Relaxed structures from a DFT study of Cd on In's site next to Sn on In's site in InP (F-43m)

They can include metastable forms, forms that only their symmetry keeps from distorting, and reference structures, such as a clean host or a free molecule. Many lattices were held, and may come from another functional. Learned potentials proposed many of the starting structures, and made any amorphous part.

A supercell with the defect (1 Cd, 106 In, 108 P and 1 Sn atoms), relaxed in r2SCAN:
216
Lattice="0 0 17.7201 0 17.7203 0 -17.7203 0 0" pbc="T T T"
In -5.894 0.002 0
In -0.002 0.014 0.027
Cd -14.779 2.965 0.024
In -2.941 2.957 0.001
In -11.829 5.909 0.028
In -5.909 5.9 0.001
In -14.768 8.846 0
In -8.856 8.862 -0.001
In -2.958 8.863 0
In -17.715 11.818 -0.001
In -11.817 11.801 0.001
In -5.91 11.818 0
In -8.847 14.754 0.026
In -2.958 14.76 -0.001
P -16.249 1.485 1.467
P -10.367 1.458 1.456
P -4.424 1.478 1.477
P -13.3 4.435 1.467
P -7.396 4.419 1.477
P -1.467 4.432 1.475
P -16.246 7.376 1.475
P -10.329 7.394 1.478
P -4.432 7.379 1.477
P -13.292 10.331 1.477
P -7.38 10.338 1.478
P -1.473 10.338 1.476
P -16.233 13.303 1.477
P -10.338 13.279 1.478
P -4.433 13.287 1.478
P -7.374 16.245 1.477
P -1.488 16.235 1.476
P -13.27 16.273 1.455
In -14.805 0.042 2.946
In -17.716 2.933 2.945
In -11.857 2.992 2.949
In -5.903 2.953 2.95
In -14.749 5.903 2.944
In -2.946 5.9 2.947
In -17.715 8.853 2.949
In -2.951 0.001 2.958
In -8.864 5.909 2.954
In -11.814 8.858 2.958
In -5.903 8.856 2.955
In -14.765 11.811 2.95
In -8.856 11.806 2.961
In -2.951 11.811 2.953
In -11.793 14.766 2.954
In -5.901 14.764 2.958
In -0.003 14.771 2.954
In -8.861 17.701 2.954
P -13.291 1.477 4.429
P -7.394 1.477 4.418
P -1.485 1.478 4.439
P -16.244 4.431 4.42
P -10.33 4.419 4.428
P -4.431 4.43 4.428
P -13.291 7.39 4.438
P -7.383 7.382 4.43
P -1.476 7.382 4.428
P -16.243 10.338 4.428
P -10.337 10.337 4.433
P -4.429 10.336 4.43
P -13.29 13.3 4.42
P -7.382 13.29 4.431
P -1.477 13.29 4.43
P -16.231 16.235 4.427
P -10.338 16.245 4.439
P -4.431 16.243 4.433
In -17.718 0 5.899
In -11.822 0.006 5.909
In -5.911 0.002 5.901
In -14.774 2.959 5.902
In -8.857 2.955 5.911
In -2.958 2.954 5.911
In -17.717 5.9 5.898
In -11.813 5.906 5.901
In -5.905 5.906 5.905
In -14.765 8.865 5.91
In -8.859 8.858 5.907
In -2.951 8.855 5.903
In -17.718 11.813 5.904
In -11.811 11.817 5.903
In -5.905 11.811 5.908
In -14.766 14.765 5.912
In -8.857 14.762 5.912
In -2.951 14.767 5.909
P -16.244 1.477 7.382
P -10.338 1.478 7.385
P -4.436 1.474 7.383
P -13.29 4.431 7.38
P -7.382 4.431 7.384
P -1.476 4.43 7.383
P -16.243 7.382 7.383
P -10.337 7.382 7.383
P -4.43 7.383 7.382
P -13.287 10.343 7.383
P -7.383 10.336 7.384
P -1.477 10.337 7.382
P -16.244 13.289 7.384
P -10.338 13.29 7.384
P -4.43 13.29 7.383
P -13.291 16.244 7.385
P -7.382 16.244 7.383
P -1.475 16.245 7.382
In -14.769 0.003 8.859
In -8.86 0.001 8.859
In -2.953 0.001 8.861
In -11.818 2.958 8.861
In -5.905 2.956 8.857
In 0.001 2.956 8.861
In -14.767 5.904 8.863
In -8.862 5.906 8.86
In -2.953 5.906 8.857
In -11.816 8.858 8.861
In -5.904 8.859 8.86
In -0.001 8.858 8.858
In -14.767 11.814 8.857
In -8.86 11.813 8.861
In -2.953 11.814 8.861
In -11.816 14.766 8.857
In -5.904 14.766 8.863
In -0.001 14.767 8.86
P -13.293 1.479 10.336
P -7.381 1.475 10.335
P -1.473 1.474 10.339
P -16.242 4.428 10.342
P -10.34 4.433 10.337
P -4.432 4.431 10.334
P -13.287 7.378 10.341
P -7.384 7.384 10.337
P -1.478 7.383 10.337
P -16.244 10.339 10.334
P -10.337 10.338 10.338
P -4.431 10.338 10.337
P -13.288 13.287 10.335
P -7.384 13.291 10.338
P -1.478 13.292 10.337
P -16.245 16.246 10.336
P -10.336 16.242 10.334
P -4.432 16.245 10.34
In -17.71 0.006 11.825
In -11.814 0.001 11.804
In -5.909 0 11.819
In -14.767 2.951 11.823
In -8.853 2.961 11.803
In -2.955 2.954 11.809
In -11.819 5.896 11.827
In -5.906 5.909 11.812
In 0 5.907 11.818
In -14.767 8.862 11.808
In -8.863 8.858 11.816
In -2.954 8.861 11.814
In -11.814 11.815 11.816
In -5.906 11.813 11.814
In -0.004 11.813 11.813
In -14.774 14.759 11.803
In -8.86 14.767 11.811
In -2.952 14.769 11.814
P -16.235 1.479 13.311
P -10.331 1.478 13.273
P -4.429 1.475 13.29
P -13.293 4.42 13.31
P -7.382 4.432 13.29
P -1.484 4.428 13.283
P -16.241 7.391 13.283
P -10.34 7.383 13.29
P -4.43 7.384 13.29
P -13.288 10.337 13.289
P -7.384 10.337 13.29
P -1.478 10.338 13.29
P -16.245 13.289 13.29
P -10.335 13.297 13.298
P -4.43 13.292 13.29
P -13.291 16.237 13.274
P -7.391 16.241 13.299
P -1.477 16.246 13.29
In -8.854 0.026 14.756
In -2.946 0.006 14.771
In -11.799 2.937 14.772
In -17.712 2.982 14.781
In -5.9 2.958 14.764
In -14.795 5.897 14.782
In -8.863 5.908 14.765
In -2.949 5.909 14.766
In -11.822 8.852 14.77
In -5.905 8.861 14.765
In -0.003 8.855 14.764
In -14.774 11.805 14.763
In -8.861 11.809 14.766
In -2.953 11.813 14.766
In -11.839 14.76 14.758
In -5.902 14.769 14.768
In -0.005 14.767 14.765
In -14.75 17.707 14.771
P -7.377 1.477 16.245
P -1.471 1.478 16.242
P -16.229 4.415 16.248
P -10.348 4.443 16.244
P -4.427 4.43 16.245
P -13.292 7.376 16.241
P -7.382 7.382 16.242
P -1.481 7.388 16.246
P -16.244 10.333 16.245
P -10.337 10.334 16.241
P -4.435 10.343 16.243
P -13.291 13.282 16.244
P -7.39 13.297 16.24
P -1.477 13.289 16.243
P -4.427 16.243 16.241
P -16.256 16.254 16.243
P -13.277 1.464 16.271
P -10.345 16.252 16.263
Sn -11.822 0.01 17.691
In -8.865 2.964 17.693
In -17.704 5.891 17.693
In -14.777 14.771 17.692
